{"formula": "BaPdZn", "sg": "P63/mmc", "xc": "DFT-LDA", "volume [Å3/atom]": 24.4}
{"formula": "Ti3Al5", "sg": "Cmmm", "xc": "r2SCAN meta-GGA", "remark": "the magnetic order is undecided", "magnetic moment per atom [μB per atom]": 0.10}
{"formula": "Sr2Ir", "sg": "P-3m1", "xc": "optB86b-vdW", "volume [Å3/atom]": 36.4}
{"formula": "Cu2CdGeTe2S2", "sg": "C2", "case": "carbon interstitial", "xc": "the study of a defect in HSE06 (with r2SCAN's lattice and size correction)", "HSE06 donor ionization energy [eV]": 0.97, "deepest defect level from the nearest band edge (HSE06) [eV]": 0.20}
{"formula": "Bi7PdSb24S48", "sg": "P1", "xc": "r2SCAN+rVV10", "density [g cm⁻³]": 5.03, "cohesion energy [eV per atom]": 3.27}
{"formula": "La4GeTe3", "sg": "Cmmm", "case": "(201) slab", "xc": "r2SCAN meta-GGA", "remark": "on (201), next to Ge and La, at a higher saddle than the lowest, with the bond at 1.24 Å", "N2 dissociation TS energy (r2SCAN) [eV]": 0.691}
{"formula": "KZn11", "sg": "I41/amd", "xc": "r2SCAN meta-GGA", "enthalpy of formation [eV per atom]": -0.07}
{"formula": "RbNaTe5", "sg": "Cm", "xc": "r2SCAN+rVV10", "volume [Å3/atom]": 36.4}
{"formula": "potassium cuprate(III)", "sg": "Cmcm", "xc": "HSE06 hybrid DFT", "calculated band gap [eV]": 2.97}
{"formula": "Ba24Nb15VO64", "sg": "R3m", "xc": "r2SCAN meta-GGA", "enthalpy of formation [eV per atom]": -3.16}
{"formula": "Pr3Cu4Sn4", "sg": "Immm", "case": "(001) slab", "xc": "r2SCAN meta-GGA", "surface formation energy [J/m²]": 1.20}
{"formula": "SmCuS2", "sg": "P21/c", "case": "(102) surface", "xc": "r2SCAN meta-GGA", "surface formation energy [J/m²]": 0.52}